We ran HSE06 on TeSe3O in P1 (+1.5% uniaxial strain along [010]) and found that its calculated lowest direct band-gap energy E_dir is 1.977 eV.
We ran SG4 on tetragonal Ga5N4P in I-4m2, #119 (+1% biaxial strain parallel to (001), zero out-of-plane strain) and found that its electronic density of states near the Fermi level (within about 0.2 eV) is 0.051 states/eV per atom, its E_strained − E_unstrained is 2.600 meV per atom and its average in-plane normal stress (+ tensile, − compressive) is 3.360 GPa.
When tetragonal Ca2CuGa3Al4 in P-4m2, #115 is calculated with r2SCAN, the E_form is -0.4 eV atom⁻¹.
When Mn2Pt3Ni5 in P4/mmm is calculated with optPBE-vdW, the electronic density of states near the Fermi level (within about 0.2 eV) is 1.335 states/eV per atom, the electron spin polarization in an energy window around EF is -7.67 % and the maximum local spin moment is 3.261 Bohr magnetons.
When cubic Pb2HfTiO6 in Fm-3m, #225 is calculated with MACE-MPA-0+D3(BJ) (machine-learned potential), the longitudinal acoustic velocity (polycrystalline average) is 5.434 km s⁻¹, the polycrystalline transverse sound velocity is 2.778 km s⁻¹ and the Debye characteristic temperature from elastic data is 392.1 K.
When AuSb4 in I41/a is calculated with r2SCAN, the electronic density of states near the Fermi level (within about 0.2 eV) is 0.503 states/eV per atom.
We ran PBEsol+DMFT on orthorhombic Ca2CuO3 in Immm, #71 (at 20 GPa) and found that its highest long-lived on-site d-electron moment in the paramagnetic (PM) phase is 0.277 Bohr magnetons, its maximum equal-time d-shell moment is 0.811 Bohr magnetons and its quasiparticle mass enhancement is 2.459.
We ran HSE06 on hexagonal ordered Mo0.5W0.5N2 in P-6m2, #187 (+3% biaxial strain parallel to (11-20), zero out-of-plane strain) and found that its average nearest-neighbor distance ⟨dNN⟩ is 1.661 Å, its d_min(W–first shell) is 2.110 Å and its maximum first-shell bond length around tungsten is 2.141 Å.
We ran HSE06 on orthorhombic Nb15Co in Cmmm, #65 (-1.6% [010] uniaxial strain) and found that its electronic density of states near the Fermi level (within about 0.4 eV) is 0.972 states/eV per atom.
When rhombohedral LaCuF6 in R-3, #148 is calculated with optB88-vdW+U+SOC, the calculated band gap is 1.7 eV.
When triclinic C6H16Al2Cl4N2 in P-1, #2 is calculated with r²SCAN+D3(BJ), the mh* (harmonic average over directions) is 2.949 m₀.
When monoclinic In2Ga2ZnCuO8 in Pm, #6 is calculated with MS0, the net spin moment is 0.1 μ_B/atom.
When TiNi4Ga3 in I4/mmm is calculated with MACE-MPA-0 (machine-learned potential), the elastic tensor component C44 is 80.72 GPa, the VRH Poisson's ratio is 0.391, the longitudinal acoustic velocity (polycrystalline average) is 5.060 km s⁻¹, the polycrystalline transverse sound velocity is 2.142 km s⁻¹ and the Debye characteristic temperature from elastic data is 309.8 K.
We ran B3PW91 on BiFeO3 in P4mm (-1.2% uniaxial strain along [110]) and found that its net spin moment is 0.0 μ_B/atom. As measured, BiFeO3 (perovskite) has a saturation moment per atom of 0.01 μB (in a saturating field, 5 K, weak ferromagnetism of canted antiferromagnet, epitaxial film, SQUID magnetometry).
When AgAu3Pb in C2/c is calculated with r2SCAN (remark: doubtful: it relaxed to a cell whose proportions differ from the given one's by over 8%), the mean atomic volume is 20 Å³/atom.
We ran vdW-DF-cx on hexagonal SnZnS2 in P63mc, #186 (in the SnZnSe2 lattice) and found that its conduction-band effective mass is 0.46 m₀.
We ran LDA on tetragonal GeTiO3 in P4mm, #99 and found that its calculated lowest direct band-gap energy E_dir is 2.643 eV.
We ran mTASK on monoclinic SbNO in Cc, #9 and found that its mh* (harmonic average over directions) is 3.103 m₀.
We ran optB86b-vdW on Bi2Ir2O7 pyrochlore (remark: doubtful: it includes the strain energy of another functional's geometry) and found that its E_form is -1.2 eV atom⁻¹.
When trigonal Sn4GeS4Se6 in P3m1, #156 is calculated with HSE06+D3, the lattice parameter a is 3.700 Å, the unit-cell edge length c is 31.09 Å, the density is 5.178 g/cm3, the average nearest-neighbor distance ⟨dNN⟩ is 2.602 Å, the d_min(Se–first shell) is 2.570 Å and the maximum first-shell bond length around selenium is 2.670 Å.
When trigonal ZrP2O6H2 in P-3m1, #164 (in the ZrP2O6F2 lattice) is calculated with r²SCAN+D3(BJ), the calculated lowest direct band-gap energy E_dir is 4.909 eV.
When Mn2CoAl2B2 in Cmmm is calculated with PBEsol, the electronic density of states near the Fermi level (within about 0.2 eV) is 0.486 states/eV per atom, the electron spin polarization in an energy window around EF is 23.79 % and the maximum local spin moment is 0.335 Bohr magnetons.
When tetragonal AgInPb5 in P4/mmm, #123 is calculated with HISS+SOC, the calculated band gap is 0.0 eV.
When orthorhombic Co6CdCu2Si3 in Cmmm, #65 is calculated with r2SCAN, the mean atomic volume is 11 Å³/atom.